HSE06 predicts that MgCdZn2TeSe3 (Cm, monoclinic) (remark: doubtful: it includes the strain energy of another functional's geometry) has a formation energy referenced to the I-42m phases of MgCdZn2Te4 and MgCdZn2Se4 of 11.42 meV atom⁻¹.